compound, space group, system, theory, remark, result, measured
SmFe10Al2, Immm, -, r2SCAN, -, bulk modulus B 120 GPa, -
SrZn2N2, P-3m1, -, r2SCAN, -, bulk modulus B 122 GPa, -
LuMgTiH7, P4mm, -, r2SCAN+rVV10, -, formation energy -0.40 eV atom⁻¹, -
Nb2MnH2, P-3, spin-restricted, r2SCAN+rVV10, -, volume 10.1 A^3/atom, -
MnNi2Ga3, P-3m1, -, r2SCAN, -, volume 12.8 A^3/atom, -
hafnia, P21/m, -, r2SCAN, -, formation energy -3.77 eV atom⁻¹, "HfO2 (monoclinic, P21/c): formation enthalpy = -1144.7 kJ/mol, or -3.9547 eV/atom (298 K)"
AlO(NO3), P63/m, (10-11) slab, r2SCAN, -, specific surface energy 0.48 J/m², -
Nb3Mo2C, P21/m, -, r2SCAN, -, volume 15.1 A^3/atom, -
magnesium fluoride, P63/mmc, spin-restricted, r2SCAN, -, calculated E_gap 6.37 eV, MgF2 (P42/mnm): band gap = 12.0 eV
TlCu3Ti2S5, Cmcm, -, r2SCAN, -, calculated density 5.56 g/cc; energy above the convex hull of competing phases 110 meV per atom; cohesive energy Ec 4.33 eV atom⁻¹, -
Cr5Nb2W2O18, P42nm, -, a study of an altermagnet's splitting in HSE06 (with r2SCAN+U's k-mesh correction), from a coarse k-mesh, average altermagnetic splitting ⟨ΔE⟩ from HSE06 0.357 eV, -
orthorhombic iodine, -, -, derived from diffusion Monte Carlo on cohesion (with LDA's fixed nodes) and from the RPA on formation and cohesion (on r2SCAN's orbitals), -, cohesive-energy deficit in the random-phase approximation (RPA) 0.07 eV atom⁻¹, -
Cu4HfO4, P2/c, -, r2SCAN, -, volume 12.7 A^3/atom, -
ScPS4, C2/c, -, diffusion Monte Carlo on cohesion (with LDA's fixed nodes), -, DMC cohesive energy 4.20 eV atom⁻¹, -
Cr7Ge, P-4m2, -, PBEsol, -, calculated density 7.82 g/cc; energy above the convex hull of competing phases 93 meV per atom; DOS at EF 0.49 per eV per atom, -
Mn2GaC, R-3m, -, r2SCAN, -, calculated E_gap 0.00 eV, -